* Mg5Tl2Ga (I4/mcm): r2SCAN formation energy per atom -0.07 eV atom⁻¹
* LaScGe (P4/nmm): r2SCAN formation energy per atom -0.82 eV atom⁻¹
* orthorhombic RbKZn₃Te₄ (Ima2): r²SCAN+rVV10 formation energy per atom -0.80 eV atom⁻¹
* tetragonal YCo₂B₂ (I4/mmm): PBEsol formation energy per atom -0.63 eV atom⁻¹
* trigonal Cu₂Be₁₃Te₁₄ (P3m1): r²SCAN+rVV10 formation energy per atom -0.40 eV atom⁻¹
* orthorhombic Cu₂TiO₃ (Pmmn): r²SCAN+U+rVV10 formation energy per atom -1.75 eV atom⁻¹
* orthorhombic SrSc₂Se₄ (Pnma): r²SCAN+rVV10 formation energy per atom -2.12 eV atom⁻¹
* orthorhombic Tm₂NiSn₆ (Cmmm): r2SCAN formation energy per atom -0.45 eV atom⁻¹
* tetragonal Hf₂Zr₂CuHg (P4/mmm): r2SCAN formation energy per atom -0.18 eV atom⁻¹
* hexagonal WMo₃Se₈ (P6̄m2): HSE06+D3 formation energy per atom -0.73 eV atom⁻¹
* cubic Nb₁₂Sn₂GeSb (Fm3̄): r2SCAN formation energy per atom -0.29 eV atom⁻¹
* orthorhombic Bi₂HfTiO₇ (Imma): HSE06 formation energy per atom -2.32 eV atom⁻¹
* SrHoNiH5 (Pbcm): r2SCAN formation energy per atom -0.59 eV atom⁻¹
* rhombohedral HgInPSe (R3m): r²SCAN+rVV10 formation energy per atom -0.31 eV atom⁻¹
* trigonal GaGe₄As (P3m1): r²SCAN+rVV10 formation energy per atom -0.12 eV atom⁻¹
* cubic Cs₂TlSbTe₃ (P2₁3): HSE06 formation energy per atom -0.72 eV atom⁻¹
* tetragonal La₃ThSi₈ (P4̄m2): r2SCAN formation energy per atom -0.67 eV atom⁻¹
* Sc2NS (P63/mmc): r2SCAN formation energy per atom -2.12 eV atom⁻¹
* trigonal ZrW₂N₄ (P3̄1m): r2SCAN formation energy per atom -1.02 eV atom⁻¹
* tetragonal La₂Pd₂O₅ (P4₂/m): r2SCAN formation energy per atom -2.41 eV atom⁻¹
* rutile HfO₂: HSE06 formation energy per atom -3.60 eV atom⁻¹; vs observed: HfO2 (phase not stated): formation enthalpy = -271.1 kcal/mol (298 K)
* Mn2NiAl2B2 (P2/m): r2SCAN formation energy per atom -0.44 eV atom⁻¹
* monoclinic Cu₂NiV₂O₈ (P2₁/c): r2SCAN formation energy per atom -1.78 eV atom⁻¹
* cubic CoScTe (F4̄3m): PBEsol formation energy per atom -0.86 eV atom⁻¹